Compound & Symmetry & System & Functional & Result \\
\hline
Hf2V3Co & R-3m & - & PBEsol & ΔH_f -0.2 eV per atom \\
LuGaAl2Se6 & R3m & - & r2SCAN+D3(BJ)-ATM & hole effective mass m_h* harmonically averaged over directions 0.528 m₀ \\
NbScSr2O6 & Fm-3m & - & MACE-MPA-0+D3(BJ) (machine-learned potential) & lowest q = 0 optical phonon frequency ν_opt (minus sign if imaginary) -159.4 cm⁻¹ \\
Mg3Ga2O6 & R3m & -1.6% biaxial strain in the (0001) plane & PBEsol & lowest q = 0 optical phonon frequency ν_opt (minus sign if imaginary) 59.84 cm⁻¹; mean electronic dielectric constant ε_∞ 3.601; directionally averaged long-wavelength refractive index 1.898; birefringence Δn (n_e − n_o) -0.046 \\
Ni6Ge2Si & P-62m & -1% (0001) biaxial strain & PBEsol & electronic DOS in a window of about ±0.2 eV centered on the Fermi energy 0.303 states/eV per atom; strain energy 0.235 meV atom⁻¹; average in-plane stress (tensile positive) -0.467 GPa \\
ZnSnSe2 & P63mc & - & evGW@r2SCAN & calculated E_g (direct) 1.868 eV \\
K2ZrH6 & P-62m & - & DD-r2SCANH & calculated E_g (direct) 6.204 eV \\
HgCd2Be2Te5 & R3m & - & r2SCAN & lowest q = 0 optical phonon frequency ν_opt (minus sign if imaginary) 16.59 cm⁻¹ \\